MACE-MPA-0 (machine-learned potential) gives monoclinic La$_{6}$NO$_{5}$ (C2/m, #12) a heat of formation of -2.8 eV atom⁻¹.
r2SCAN gives monoclinic Ti$_{8}$N$_{3}$O$_{2}$ (C2/m, #12) (remark: doubtful: it includes the strain energy of another functional's geometry) a heat of formation of -1.8 eV atom⁻¹.
PBEsol gives orthorhombic Ca$_{8}$Pd$_{3}$Au$_{3}$Zn$_{2}$ (Fmm2, #42) a heat of formation of -0.6 eV atom⁻¹.
r2SCAN gives monoclinic Cu$_{2}$Ga$_{2}$Te$_{3}$S (C2, #5) a heat of formation of -0.4 eV atom⁻¹.
PBEsol gives monoclinic CuRu$_{5}$Pt$_{2}$Zn$_{2}$ (C2, #5) a heat of formation of 0.1 eV atom⁻¹.
PET-MAD-S 1.6 (machine-learned potential) predicts that Sc8Ag3AuHg2Al2 (Cm) has a heat of formation of -0.5 eV atom⁻¹.
rev-vdW-DF2 predicts that Ca4Pd2N (I4/mmm) (remark: doubtful: it includes the strain energy of another functional's geometry) has a heat of formation of -0.7 eV atom⁻¹.
HSE06 gives orthorhombic Sc$_{4}$N$_{2}$Te$_{3}$ (Pnma, #62) (remark: doubtful: it includes the strain energy of another functional's geometry) a heat of formation of -1.7 eV atom⁻¹.
LDA gives orthorhombic Y$_{2}$LuAu$_{5}$ (Amm2, #38) (remark: doubtful: it includes the strain energy of another functional's geometry) a heat of formation of -0.9 eV atom⁻¹.
r2SCAN gives orthorhombic La$_{2}$Au (Pnma, #62) a heat of formation of -0.6 eV atom⁻¹.
r2SCAN gives orthorhombic Ce$_{2}$Si$_{7}$ (Cmmm, #65) a heat of formation of -0.3 eV atom⁻¹.
PET-OMat-S+D3(BJ) (machine-learned potential) gives monoclinic Sr$_{3}$CaS$_{2}$Cl$_{4}$ (Pm, #6) a heat of formation of -2.6 eV atom⁻¹.
PBEsol gives hexagonal ScOsGe (P-62m, #189) a heat of formation of -0.7 eV atom⁻¹.
r2SCAN gives tetragonal WRhPtNi (I-4m2, #119) a heat of formation of -0.3 eV atom⁻¹.
r2SCAN gives monoclinic Hf$_{5}$Te$_{4}$Se$_{4}$ (C2/m, #12) a heat of formation of -1.2 eV atom⁻¹.
HSE06 predicts that orthorhombic Nb$_{2}$SnPb$_{3}$ (Fdd2, #43) has a heat of formation of 0.0 eV atom⁻¹.
r2SCAN predicts that rhombohedral NiCu$_{4}$Al$_{2}$ (R3m, #160) has a heat of formation of -0.1 eV atom⁻¹.
LAK gives triclinic Ba$_{2}$Sb$_{2}$AsP$_{3}$ (P1, #1) (remark: doubtful: it includes the strain energy of another functional's geometry) a heat of formation of -0.7 eV atom⁻¹.
PBEsol predicts that rhombohedral MgLa$_{2}$FeS$_{6}$ (R-3, #148) has a heat of formation of -1.4 eV atom⁻¹.
r2SCAN predicts that Cu7Ag (P-6m2) has a heat of formation of 0.1 eV atom⁻¹.
TM predicts that hexagonal HfTe (P-6m2, #187) (remark: doubtful: it includes the strain energy of another functional's geometry) has a heat of formation of -0.8 eV atom⁻¹.
PBEsol gives Ta3MoW4B4 (Amm2) a heat of formation of -0.4 eV atom⁻¹.
r²SCAN-L predicts that orthorhombic Mg$_{3}$Pd$_{3}$Ga$_{2}$ (Cmcm, #63) (remark: doubtful: it includes the strain energy of another functional's geometry) has a heat of formation of -0.5 eV atom⁻¹.
HSE06 predicts that hexagonal Y$_{2}$CuAs$_{2}$ (P6$_{3}$/mmc, #194) (remark: doubtful: it includes the strain energy of another functional's geometry) has a heat of formation of -1.4 eV atom⁻¹.